Computed values

Meep, on r²SCAN run on Fe3CoGa (space group #166) finished: wire-grid polarizer extinction ratio at 248 nm = 22.2 dB, pass-axis transmittance of the wire grid at 248 nm = 44 %
Meep, on r²SCAN run on La4Rh3Au (space group #25) finished: wire-grid polarizer extinction ratio at 248 nm = 24.2 dB, pass-axis transmittance of the wire grid at 248 nm = 47 %
Meep, on r²SCAN with the gap of HSE06 run on MgCd2ZnTe4 (space group I-4), gap: HSE06, wavelength: 248, period: 100, width: 30, height: 210 finished: wire-grid polarizer extinction ratio at 248 nm = 60.6 dB, pass-axis transmittance of the wire grid at 248 nm = 25 %
Meep, on r²SCAN with the gap of HSE06 run on Al2VO5 (space group #63) finished: wire-grid polarizer extinction ratio at 248 nm = 4.9 dB, pass-axis transmittance of the wire grid at 248 nm = 83 %
Meep, on r²SCAN+rVV10 run on Lu7Ni2Te2 (space group #44) finished: wire-grid polarizer extinction ratio at 248 nm = 30.5 dB, pass-axis transmittance of the wire grid at 248 nm = 44 %
Meep, on r²SCAN+U with the gap of HSE06 run on popovite (Cu5O2(AsO4)2) finished: wire-grid polarizer extinction ratio at 248 nm = 10.2 dB, pass-axis transmittance of the wire grid at 248 nm = 62 %
Meep, on r²SCAN run on CaCr2O4 (space group Pnma), gap: own, wavelength: 248, period: 100, width: 30, height: 150 finished: wire-grid polarizer extinction ratio at 248 nm = 12.5 dB, pass-axis transmittance of the wire grid at 248 nm = 63 %
Meep, on r²SCAN run on CuRuO4 (space group P2/c) finished: wire-grid polarizer extinction ratio at 248 nm = 19.0 dB, pass-axis transmittance of the wire grid at 248 nm = 46 %
Meep, on r²SCAN+U with the gap of HSE06 run on Ba2SrY2Cu2PtO10 (space group C2/m) finished: wire-grid polarizer extinction ratio at 248 nm = 4.4 dB, pass-axis transmittance of the wire grid at 248 nm = 85 %
Meep, on r²SCAN run on BaAg3Cd2 (space group #191) finished: wire-grid polarizer extinction ratio at 248 nm = 14.3 dB, pass-axis transmittance of the wire grid at 248 nm = 39 %
Meep, on r²SCAN run on Cu23Ag17 (space group P1) finished: wire-grid polarizer extinction ratio at 248 nm = 15.6 dB, pass-axis transmittance of the wire grid at 248 nm = 40 %
Meep, on r²SCAN+U with the gap of HSE06 run on CuMnPO4 (space group #63) finished: wire-grid polarizer extinction ratio at 248 nm = 2.5 dB, pass-axis transmittance of the wire grid at 248 nm = 89 %
Meep, on r²SCAN run on BaAg2Sn2 (space group I4/mmm) finished: wire-grid polarizer extinction ratio at 248 nm = 22.2 dB, pass-axis transmittance of the wire grid at 248 nm = 45 %
Meep, on r²SCAN run on Sc6SbO12 (space group #148) finished: wire-grid polarizer extinction ratio at 248 nm = 1.8 dB, pass-axis transmittance of the wire grid at 248 nm = 94 %
Meep, on r²SCAN run on LaAg2In (space group Fm-3m) finished: wire-grid polarizer extinction ratio at 248 nm = 24.3 dB, pass-axis transmittance of the wire grid at 248 nm = 45 %
Meep, on r²SCAN with the gap of VASP's G0W0 from r²SCAN run on SrRuO4 (space group #88), gap: G0W0, wavelength: 248, period: 100, width: 30, height: 150 finished: wire-grid polarizer extinction ratio at 248 nm = 25.6 dB, pass-axis transmittance of the wire grid at 248 nm = 49 %
Meep, on r²SCAN+U with the gap of HSE06 run on AcFeO3 (space group #221) finished: wire-grid polarizer extinction ratio at 248 nm = 20.5 dB, pass-axis transmittance of the wire grid at 248 nm = 44 %
Meep, on r²SCAN+rVV10 with the gap of HSE06 run on Bi3O2S3 (space group #139) finished: wire-grid polarizer extinction ratio at 248 nm = 42.7 dB, pass-axis transmittance of the wire grid at 248 nm = 40 %
Meep, on r²SCAN+rVV10 run on Sc2SbS (space group #166) finished: wire-grid polarizer extinction ratio at 248 nm = 31.1 dB, pass-axis transmittance of the wire grid at 248 nm = 44 %
Meep, on r²SCAN run on SrAg2Sn2 (space group I4/mmm) finished: wire-grid polarizer extinction ratio at 248 nm = 19.4 dB, pass-axis transmittance of the wire grid at 248 nm = 44 %
Meep, on r²SCAN run on Mn2Co4GaGe (space group #166) finished: wire-grid polarizer extinction ratio at 248 nm = 26.4 dB, pass-axis transmittance of the wire grid at 248 nm = 45 %
Meep, on r²SCAN run on bcc Fe (space group #229) finished: wire-grid polarizer extinction ratio at 248 nm = 21.2 dB, pass-axis transmittance of the wire grid at 248 nm = 51 %
Meep, on r²SCAN run on MnFeAl4 (space group #123) finished: wire-grid polarizer extinction ratio at 248 nm = 32.9 dB, pass-axis transmittance of the wire grid at 248 nm = 49 %
Meep, on r²SCAN run on CuAu-type NaBi finished: wire-grid polarizer extinction ratio at 248 nm = 14.4 dB, pass-axis transmittance of the wire grid at 248 nm = 39 %
Meep, on r²SCAN with the gap of HSE06 run on Th3UN6 (space group R-3) finished: wire-grid polarizer extinction ratio at 248 nm = 32.6 dB, pass-axis transmittance of the wire grid at 248 nm = 39 %
Meep, on r²SCAN with the gap of HSE06 run on Ca3SnTe4 (space group P4/mmm) finished: wire-grid polarizer extinction ratio at 248 nm = 29.0 dB, pass-axis transmittance of the wire grid at 248 nm = 44 %
Meep, on r²SCAN run on FeCo6 (space group #148) finished: wire-grid polarizer extinction ratio at 248 nm = 18.7 dB, pass-axis transmittance of the wire grid at 248 nm = 48 %
Meep, on r²SCAN run on LaAgHg5 (space group #123) finished: wire-grid polarizer extinction ratio at 248 nm = 14.6 dB, pass-axis transmittance of the wire grid at 248 nm = 39 %
Meep, on r²SCAN run on Fe3Pd4Cu (space group #123) finished: wire-grid polarizer extinction ratio at 248 nm = 20.1 dB, pass-axis transmittance of the wire grid at 248 nm = 45 %
Meep, on r²SCAN with the gap of HSE06 run on Ti3Sn7O20 (space group #65) finished: wire-grid polarizer extinction ratio at 248 nm = 19.5 dB, pass-axis transmittance of the wire grid at 248 nm = 54 %
Meep, on r²SCAN run on Fe2Rh5Ge (space group #55) finished: wire-grid polarizer extinction ratio at 248 nm = 22.6 dB, pass-axis transmittance of the wire grid at 248 nm = 47 %
Meep, on r²SCAN run on LiPd4Bi (space group #12) finished: wire-grid polarizer extinction ratio at 248 nm = 20.5 dB, pass-axis transmittance of the wire grid at 248 nm = 43 %